* first intermediate in the aqueous cleavage of the Si-O bond of Si(OSiH3)2(OH)-OH (a cluster model of SiO2) by HF2⁻ with NH4⁺, 3 further explicit waters, etchant at 1 mol/L, its parts already together, associative path; at this point: adduct: ωB97M-V/SMD//B3LYP-D4 Si-O WBO (bond to leaving group) 0.70, IAO-derived charge of the silicon center 1.89 e, IAO atomic charge on the departing O atom -0.90 e, WBI(Si–F, new bond) 0.43
* first Si-O hydrolysis transition state (SiO2 cluster model Si(OH)F2-OSiH3, aqueous), 4 further explicit waters, in pure water, associative path; at this point: Si-O forms: ωB97M-V/SMD//B3LYP-D4 Si-O WBO (bond to leaving group) 0.72, IAO-derived charge of the silicon center 2.00 e, IAO atomic charge on the departing O atom -1.02 e, Wiberg bond index of the forming Si–O bond 0.25
* first transition state for cleavage of the Si–O bond in the SiO2 cluster model Si(OSiH3)2(OH)-OH by H2PO4⁻ in aqueous solution, 3 further explicit waters, etchant at 1 mol/L, associative path; at this point: Si-O forms: ωB97M-V/SMD//B3LYP-D4 Si-O WBO (bond to leaving group) 0.77, IAO-derived charge of the silicon center 1.88 e, IAO atomic charge on the departing O atom -0.93 e, Wiberg bond index of the forming Si–O bond 0.27
* intermediate in the aqueous cleavage of the Si-O bond of Si(CH2OH)(OH)2-OSiH3 (a cluster model of a low-k film or a silane's monolayer) by HF2⁻, 3 further explicit waters, etchant at 1 mol/L, associative path; at this point: adduct: ωB97M-V/SMD//B3LYP-D4 Si-O WBO (bond to leaving group) 0.53, IAO-derived charge of the silicon center 1.80 e, IAO atomic charge on the departing O atom -1.03 e, WBI(Si–F, new bond) 0.46